DFT results

Task: estimate the optB86b-vdW result for 4L GaSe (AbbA/CaaC/AbbA/BccB) (stacking listed bottom to top, anions in uppercase) (remark: not checked against measurements).
Answer: mean electrostatic potential at layer 2's atoms minus layer 1's (from the bottom) 36.1 mV, mean electrostatic potential at layer 3's atoms minus layer 2's (from the bottom) -24.5 mV and mean electrostatic potential at layer 4's atoms minus layer 3's (from the bottom) -35.2 mV

Q: What does rev-vdW-DF2 give for few-layer MoS2 (N = 6) with AbA BcB AbA CaC BcB CaC stacking (stacking listed bottom to top, anions in uppercase) (remark: not checked against measurements)?
A: The mean electrostatic potential at layer 2's atoms minus layer 1's (from the bottom) is -51.4 mV, the mean electrostatic potential at layer 3's atoms minus layer 2's (from the bottom) is 61.8 mV, the mean electrostatic potential at layer 4's atoms minus layer 3's (from the bottom) is 63.4 mV, the mean electrostatic potential at layer 5's atoms minus layer 4's (from the bottom) is 62.1 mV and the mean electrostatic potential at layer 6's atoms minus layer 5's (from the bottom) is -70.5 mV.